Computed values

When the (110) facet of LaTaO₄ (lanthanum tantalate) (Cmc2₁) (11.4 Å film) is calculated with hybrid DFT (HSE06), the mean NN distance is 1.983 Å, the film thickness (nucleus to nucleus) is 10.69 Å and the shortest interatomic contact is 1.826 Å.

We ran DFT (r2SCAN) on the Pt₂ScLaGe₂ (112̄0) surface (P3̄m1) (8.7 Å film) and found that its mean NN distance is 2.656 Å, its film thickness (nucleus to nucleus) is 6.894 Å and its shortest interatomic contact is 2.493 Å.